First-principles data

| crystal | space group | system | method | remark | result |
|---|---|---|---|---|---|
| ordered Mg0.5Hg0.5SiP2 | I-4, no. 82 | Ag replacing Mg, 1 in 8 | HSE06 hybrid DFT | doubtful: it includes the strain energy of another functional's geometry | substitution energy 2.3 eV |
| NiCu2Al | P4/mmm, no. 123 | Zn replacing Al, 25% Zn | DFT-LDA | - | density of states within about 0.4 eV of the Fermi level 0.374 states/eV per atom |